RbBa₂Bi₂O₇ (space group I4/mmm)
functional: r2SCAN meta-GGA
volume per atom: 17.1 Å3/atom

As₂Te₂S (space group R3̄m)
functional: HSE06 hybrid DFT
computed E_g: 1.01 eV

TiCuSi (space group Pnma)
functional: r2SCAN meta-GGA
elastic shear modulus: 84 GPa
Young's modulus: 215 GPa

cubic zirconium(IV) carbide
functional: r2SCAN meta-GGA
intraband plasma energy at the r2SCAN level: 3.22 eV
r2SCAN electron-phonon resistivity at 77 K in the Ziman approximation: 0.92 μΩ·cm
r2SCAN Drude scattering time τ at 300 K: 25.9 fs
r2SCAN relative temperature coefficient of the electron-phonon resistivity, d(ln ρ)/dT, at 300 K: 0.505 % per K
resistivity ratio of the least conductive to the most conductive direction at the r2SCAN level: 1.00
phonon-limited resistivity at 300 K along the most conductive direction (r2SCAN): 18.17 μΩ·cm

ordered MgSe₀.₅S₀.₅ (space group P4̄m2)
functional: HSE06 hybrid DFT
computed E_g: 3.81 eV

La₃SbO₇ (space group Cmcm)
functional: r2SCANh
magnetic moment: 0.00 μ_B/atom

Ca₃Ga₂Ge₃O₁₂ (CGGG) (space group Ia3̄d), temperature: 300
functional: Boltzmann equation in PET-MAD, on a structure that the potential relaxed and DFT didn't
average κ_L at 300 K (MLIP, BTE): 7.35 W/(m K)
lattice thermal conductivity along the most conductive direction at 300 K from the Boltzmann transport equation with a machine-learned potential: 7.35 W/(m K)
MLIP-BTE phonon thermal conductivity at 300 K, minimised over all directions: 7.35 W/(m K)
max-to-min anisotropy ratio of the phonon thermal conductivity at 300 K from BTE calculations with a machine-learned force field: 1.00
mean phonon thermal conductivity κ_ph at 300 K for isotopically pure material (Boltzmann transport, machine-learned force field): 7.41 W/(m K)
mode-averaged relative phonon linewidth ⟨Γ/ω⟩ (MLFF + BTE, 300 K): 1.40 %

YGaS3 (space group Ama2)
functional: r2SCAN+rVV10
volume per atom: 25.3 Å3/atom

Sc₅Sb₄Te (space group Immm)
functional: the Boltzmann equation for a metal (r2SCAN, scaled by Ziman's formula, with PBEsol's spin-orbit correction)
ρ_ph(77 K) from Ziman's formula (r2SCAN, with any SOC correction): 2.97 μΩ·cm

Sr₆HfO₈ (space group Fm3̄m)
functional: Boltzmann equation in r2SCAN
wave-like tunneling fraction of the lattice thermal conductivity at 300 K from the Boltzmann transport equation with r2SCAN: 6.79 %
r2SCAN Boltzmann-transport lattice thermal conductivity anisotropy (highest/lowest direction) at 300 K: 1.00
smallest principal value of the lattice thermal conductivity tensor at 300 K from the Boltzmann transport equation with r²SCAN: 4.83 W/(m K)
average frequency-normalised phonon linewidth at 300 K (Boltzmann transport, r2SCAN): 2.74 %
average κ_L at 300 K (BTE, r2SCAN): 4.83 W/(m K)
r²SCAN κ_l,avg at T = 300 K and grain size d = 20 nm: 2.05 W/(m K)

SrDy₂O₄ (space group Pnma)
functional: PBE0
mass density: 7.75 g/cm3
energy above the lowest-energy combination of other phases: 2 meV atom⁻¹

BeCN2 (space group I-4m2)
functional: r2SCAN+rVV10
volume per atom: 9.4 Å3/atom

MgGa2SnN4 (space group Pc)
functional: r2SCAN+rVV10
volume per atom: 12.5 Å3/atom

CdIn₂SiAs₄ (space group I4̄2m)
functional: r2SCAN+rVV10
volume per atom: 25.9 Å3/atom

ZnMnTe₂ (space group P4̄m2)
functional: r2SCAN+rVV10
magnetic moment: 0.00 μ_B/atom

Y₅Ru₂O₁₂ (space group C2/m)
functional: r2SCAN meta-GGA
max. atomic moment: 1.34 μ_B
magnetization: 0.00 T
energy of the lowest non-ferromagnetic order relative to the ferromagnetic state: -12 meV per magnetic atom

Fe(SCN)₂ (ferrous thiocyanate) (space group C2/m), (111̄)-oriented surface
functional: r2SCAN meta-GGA
surface formation energy: 0.14 J m-2

BaMg₅Pd₂ (space group Immm)
functional: r2SCAN meta-GGA
ρ(300 K) for 8 nm × 8 nm wire (r2SCAN, SOC-corrected where applicable): 23.6 μΩ·cm
Drude relaxation time at 300 K (r2SCAN, with any spin-orbit correction): 13.2 fs
resistivity due to phonon scattering at 77 K, calculated with Ziman's formula: 2.74 μΩ·cm
r2SCAN plasma energy including any spin-orbit correction: 4.87 eV
temperature coefficient of the phonon-limited resistivity at 300 K (r2SCAN, with any spin-orbit correction): 0.357 % per K
maximum-to-minimum directional resistivity ratio from r2SCAN with any spin-orbit coupling correction: 1.50

CsTe₂O₆ (space group R3̄m)
functional: r2SCAN meta-GGA
phonon thermal conductivity κ_ph in the direction where it is highest, from the Boltzmann equation with r2SCAN at 300 K: 2.54 W/(m K)

1T-titanium(IV) telluride
functional: r2SCAN, from the Fermi surface
mean free-carrier plasma frequency ω_pl: 3.01 eV

HfZrTi₂Sb₂ (space group I4mm)
functional: r2SCAN meta-GGA
hyperbolic bandwidth: 0.00 eV
CIELAB chroma C*_ab: 6
color coordinate L*: 75.6
a* value: 0.00
b* (yellowness/blueness): 6
minimum plasma energy over polarizations: 1.72 eV

Ba₃Mo₂O₇ (space group I4/mmm)
functional: r2SCAN+U
mass density: 6.60 g/cm3
energy above the lowest-energy combination of other phases: 20 meV atom⁻¹

La₂Au₃Al₄Ge (space group P4mm), spin-orbit: if heavy
functional: Eliashberg theory (on r2SCAN's linear response, with PBEsol's spin-orbit correction)
coherence length ξ of the defect-free superconductor from r2SCAN, with any correction for spin-orbit interaction: 675 nm
r2SCAN λ⟨ω²⟩ with spin-orbit correction where applied: 170 meV²

ullmannite-type BiIrS
functional: r2SCAN+rVV10
phonon thermal conductivity κ_ph in the direction where it is highest, from the Boltzmann equation with r2SCAN at 300 K: 18.72 W/(m K)

K₂GeF₆ (potassium germanium fluoride) (space group P3̄m1), (0001)-oriented surface
functional: r2SCAN meta-GGA
ionization energy: 8.32 eV

Sr₂AuSb (space group Fm3̄m)
functional: r2SCAN meta-GGA
ΔH_f: -1.07 eV per atom

Nb2Fe3Co (space group P63/mmc), (21-30) surface
functional: r2SCAN meta-GGA
E_vac − E_F: 4.18 eV

Pr2CF2 (space group P-3m1)
functional: HSE06+D3
remark: 4f levels left out
computed E_g: 1.54 eV

PdB₂O₄ (space group I4̄2d)
functional: r2SCAN0
ΔH_f: -2.11 eV per atom

InSb₂Se₄ (space group R3̄m), (0001)-oriented surface
functional: r2SCAN+rVV10
surface formation energy: 0.17 J m-2

Tm₂Te₃ (thulium sesquitelluride) (space group Fddd)
functional: r2SCAN+rVV10
elastic shear modulus: 26 GPa
Young's modulus: 64 GPa

skutterudite cobalt triarsenide
functional: r2SCAN meta-GGA
mass density: 6.83 g/cm3
energy above the lowest-energy combination of other phases: -77 meV atom⁻¹
cohesion energy: 3.62 eV per atom
expt.: density 6.73 g/cm³ (skutterudite)